DFT results

formula, case, method, remark, bond length d(O-Cr) [Å], H-to-acceptor distance in the hydrogen bond received from oxygen [Å], vertical offset Δz from the highest non-H atom of the pre-adsorption surface [Å]
α-cristobalite SiO₂(101) with 4.9 Q³ silanols/nm², "O atom (in ClCrO2; bonded to Cr; accepting an H bond from O; one of 2 alike) of the adsorbed product of the step O-H* + CrO2Cl2 → O-CrO2Cl* + HCl, coverage 0.61 per nm²", r2SCAN+rVV10, the product may have lower forms, 1.58, 2.05, 1.4